Q: What does SevenNet-0 (machine-learned potential) give for alpha-gallia (R-3c)?
A: The stiffness matrix element C44 is 61.17 GPa, the Poisson's ratio (Voigt–Reuss–Hill average) is 0.332, the speed of sound (longitudinal, polycrystalline) is 7.007 km/s, the polycrystalline transverse sound velocity is 3.513 km/s and the elastic-constant Debye temperature TD is 543.6 K.
In the lab, Ga2O3 (C2/m) shows a Debye temperature of 738 K. In the lab, Ga2O3 (β, C2/m) shows a Poisson's ratio of 0.295 (298 K, Voigt average of measured single-crystal stiffnesses).

Q: What does DFT-LDA give for a (10-10) slab of hexagonal manganese(II) selenide (P63/mmc) (thickness t = 9.8 Å) (remark: not the ground state; doubtful: it includes the strain energy of another functional's geometry)?
A: The surface energy per unit area is 0.8 J m⁻².

Task: estimate the HSE06@PBE result for a sheet of monoclinic GaInSe2 (C2/m) (number of layers: 4).
Answer: calculated energy gap 1.5 eV

Q: What does vdW-DF-cx give for a (001) slab of rock-salt magnesia (thickness t = 12.6 Å)?
A: The surface energy per unit area is 1.3 J m⁻².
When it is measured, the surface energy is 1.2 J/m² (rock-salt, (001) face).

Task: estimate the HSE06@PBE result for the (100) surface of ZrO2 (P42/nmc) (9.0 Å film).
Answer: EA 1.4 eV
As measured, ZrO2 (phase not stated) has an electron affinity of 2.07 eV.

Task: estimate the optB88-vdW result for a (001) slab of CrB-type scandium monosilicide (thickness t = 12.7 Å).
Answer: density of electronic states g(E) within roughly 0.2 eV on either side of the Fermi level 0.653 states/eV per atom

Q: What does PET-OMat-S (machine-learned potential) give for a (110) slab of cubic TiCo (Pm-3m) (thickness t = 16.6 Å)?
A: The surface energy per unit area is 1.7 J m⁻².

Task: estimate the r2SCAN meta-GGA result for a sheet of molybdenum diselenide.
Answer: EA 4.0 eV